crystal	space group	system	theory	result
monoclinic Ti$_2$HgBr$_4$	C2/m	-	rev-vdW-DF2	atomic volume 27.9 Å^3/atom
ZnAl2S2TeSe	P1	on the lattice of ZnGa2S2TeSe	r2SCAN	harmonic mean of the directional hole effective masses 0.992 m0; median of the energy distribution of optical transitions 6.157 eV